Simulation summary

When In2(CN2)3 in R-3c, No. 167 is calculated with r²SCAN, the Wulff shape elongation is 1.96, the flatness of the equilibrium crystal shape is 1, the relative area of the most exposed facet family in the Wulff construction is 95 %, the mean specific surface energy of the Wulff polyhedron is 0.49 J/m², the formation energy at a particle size of 5 nm is 0.025 eV/atom and the sphericity Ψ of the equilibrium particle shape is 0.76.

We ran r2SCAN+rVV10 on LaNiGa in P21/c and found that its Wulff shape elongation is 1.1, its flatness of the equilibrium crystal shape is 1.07, its relative area of the most exposed facet family in the Wulff construction is 20 %, its mean specific surface energy of the Wulff polyhedron is 1.339 J/m², its formation energy at a particle size of 5 nm is -0.396 eV/atom and its sphericity Ψ of the equilibrium particle shape is 0.95.

When La3Re2O9 in P-1, No. 2 is calculated with r2SCAN+rVV10, the Wulff shape elongation is 1.01, the flatness of the equilibrium crystal shape is 1.037, the relative area of the most exposed facet family in the Wulff construction is 20 %, the mean specific surface energy of the Wulff polyhedron is 1.18 J/m², the formation energy at a particle size of 5 nm is -2.808 eV/atom and the sphericity Ψ of the equilibrium particle shape is 0.91.

When anti-CdCl2-type Y2C is calculated with r2SCAN+D4, the Wulff shape elongation is 1, the flatness of the equilibrium crystal shape is 1.31, the mean specific surface energy of the Wulff polyhedron is 1.07 J/m² and the formation energy at a particle size of 5 nm is -0.215 eV/atom.